Calculated properties

monoclinic Ge<sub>5</sub>Se<sub>5</sub>S (Cm)
functional: PET-OMAD-S (machine-learned potential)
V/N: 21.5 Å^3/atom

hexagonal LiAgC<sub>2</sub> (P-6m2)
functional: MACE-MPA-0 (machine-learned potential)
V/N: 17.9 Å^3/atom

Sr2NbO4 (I4/mmm)
functional: rev-vdW-DF2
V/N: 14.9 Å^3/atom

orthorhombic Ni<sub>5</sub>PdGe<sub>3</sub> (Amm2)
functional: MACE-MPA-0 (machine-learned potential)
remark: doubtful: it relaxed to a cell whose proportions differ from the given one's by over 8%
V/N: 12.8 Å^3/atom

tetragonal PI<sub>5</sub> (P4/nmm)
functional: r2SCAN+D3(BJ)
V/N: 40.0 Å^3/atom

rhombohedral SrSnTi<sub>2</sub>O<sub>6</sub> (R3)
functional: MACE-MPA-0 (machine-learned potential)
remark: doubtful: it relaxed to a cell whose proportions differ from the given one's by over 8%
V/N: 15.7 Å^3/atom

triclinic C<sub>6</sub>H<sub>10</sub>Cl<sub>4</sub>N<sub>4</sub>Sn (P-1)
functional: rVV10
remark: doubtful: it relaxed to a cell whose proportions differ from the given one's by over 8%
V/N: 13.5 Å^3/atom

rhombohedral IrNi<sub>3</sub>Ag<sub>4</sub> (R3m)
functional: r2SCAN meta-GGA
remark: doubtful
V/N: 14.4 Å^3/atom

monoclinic BiTaSe<sub>4</sub> (C2/m)
functional: r2SCAN+D3(BJ)
V/N: 26.5 Å^3/atom

cubic GaSnBi<sub>2</sub> (Fm-3m)
functional: DFT-LDA
V/N: 26.2 Å^3/atom

orthorhombic ordered Fe<sub>3</sub>Al<sub>0.75</sub>Ga<sub>0.25</sub> (Imm2), ferromagnetic
functional: DFT (PBEsol)
V/N: 11.6 Å^3/atom

tetragonal Hf<sub>4</sub>N<sub>2</sub>O<sub>5</sub> (I4cm)
functional: DFT (PBEsol)
V/N: 11.5 Å^3/atom